ωB97M-V/C-PCM//B3LYP-D4 with no outer waters and a literature proton hydration energy gives the aqueous-phase deprotonation reaction [Ru(HSO4)(H2O)5]²⁺ → [Ru(SO4)(H2O)5]⁺ + H⁺ (ligand, in any protonation state: sulfate) (remark: the same calculation in ωB97M-V/SMD missed its lab check) a pK_a at 25 °C of -15.8.
r2SCAN + transition-state theory with r2SCAN vibrations gives a Rh vacancy (V_Rh) in RhSi (rhodium monosilicide) [P213, #198] (remark: this method missed its lab check on diffusion in compounds) a log10 Dd (Dd in cm²/s, diffusivity of the defect itself, T = 300 °C) of -24.9.
rev-vdW-DF2//r2SCAN+rVV10 gives the reaction MoO2Cl2 → MoOCl2* + O* on pristine NiAl(110) (0.92 nm² periodic slab model) (remark: r2SCAN+rVV10 missed its lab check on barriers; other bonds change too) an apparent activation energy relative to the separated reactants of -1.64 eV.
transition-state theory on r2SCAN+rVV10 predicts that the reaction N-AlMe(OiPr)* + H → N-AlMe* + iPrOH (ligand's removal by a hydrogen atom; following N-H* + AlMe2(OiPr) → N-AlMe(OiPr)* + CH4; the grafted Al is bonded to one N and one NH2 of the surface) on AlN(10-10) with full NH2 coverage of the surface Al sites and full H coverage of the surface N sites (one per site) (0.93 nm² simulation cell) (remark: not checked against measurements; the products lie above the transition state) has a log₁₀ of the first-order rate constant for reaction from the adsorbed state, in s⁻¹, at 300 °C of 6.9 and a log₁₀ of the first-order rate constant for reaction from the adsorbed state, in s⁻¹, at 400 °C of 7.7.